Q: What does DFT (r2SCAN) give for dimanganese antimonide (Mn2Sb) (space group P4/nmm, No. 129) (remark: not the ground state)?
A: The magnetic moment per atom is 2.19 μB per atom.
When Mn2Sb (P4/nmm) is measured, the saturation moment per atom is 0.624 μB (Cu2Sb (C38) type, extrapolated to 0 K, magnetization).

Q: What does DFT (PBE) give for the (11-20) surface of CaMn2P2 (space group P-3m1) (3.7 Å film)?
A: The magnetic moment per atom is 1.31 μB per atom.

Task: estimate the DFT (PBE) result for a (110) surface slab of CoTi (approximately 8 Å thick, with Al on the outermost Ti sites).
Answer: magnetic moment per atom 0.22 μB per atom

Task: estimate the DFT (PBE) result for a (10-10)-oriented surface of manganese selenide (MnSe) (space group P6_3/mmc, No. 194) (6.5 Å thick film) (remark: not the ground state).
Answer: magnetic moment per atom 2.06 μB per atom

Q: What does DFT (PBE) give for BiSbCr2O6 (space group R3, No. 146)?
A: The magnetic moment per atom is 0.60 μB per atom.

Q: What does DFT (PBEsol) give for a (001)-oriented lacunar spinel V4GaS8 surface (space group F-43m, No. 216) (14.4 Å thick film)?
A: The magnetic moment per atom is 0.27 μB per atom.

Q: What does DFT (PBEsol) give for a (110)-oriented fct CoPt surface (3.8 Å thick film)?
A: The magnetic moment per atom is 1.25 μB per atom.

Task: estimate the DFT (PBE) result for hcp cobalt.
Answer: magnetic moment per atom 1.62 μB per atom
Experimentally, it has a saturation moment per atom of 1.72 μB (bulk).

Q: What does DFT-LDA give for a (100)-oriented rutile molybdenum dioxide surface (7.0 Å thick film) (remark: doubtful)?
A: The magnetic moment per atom is 0.08 μB per atom.

Task: estimate the WC result for 2H-barium cobaltite.
Answer: magnetic moment per atom 0.20 μB per atom

Q: What does DFT (PBE) give for a (101) surface slab of NiFe (approximately 8 Å thick, with Ru on the outermost Fe sites)?
A: The magnetic moment per atom is 1.12 μB per atom.

Task: estimate the DFT (PBEsol) result for a (111)-oriented Cu3Au-type Ni3Mn surface (6.1 Å thick film).
Answer: magnetic moment per atom 1.31 μB per atom

Task: estimate the DFT-LDA result for a 2D slab of 1T-vanadium ditelluride (2-layer).
Answer: magnetic moment per atom 0.19 μB per atom

Q: What does DFT (PBE) give for Nb3MoCo8 (space group P-4m2, No. 115)?
A: The magnetic moment per atom is 0.32 μB per atom.

Task: estimate the DFT (PBEsol) result for a (010)-oriented MnFeCo2 surface (space group Immm, No. 71) (8.1 Å thick film).
Answer: magnetic moment per atom 2.37 μB per atom

Task: estimate the DFT (PBE) result for a (010)-oriented NbMn surface (space group Cmmm, No. 65) (9.0 Å thick film).
Answer: magnetic moment per atom 0.43 μB per atom